Computed values

Ge4Se3S in P-1, Cd on Ge's site, an ordered alloy, on the 2i site with 1 S + 2 Se neighbours at a mean 2.53 Å
functional: r2SCAN+rVV10
Bader charge of the Cd atom (defect charge 0): 0.86 e

hafnon (HfSiO4), Cd-on-Hf substitution
functional: r2SCAN meta-GGA
remark: this charge state isn't settled
Bader charge of the Cd atom (defect charge +1): 1.47 e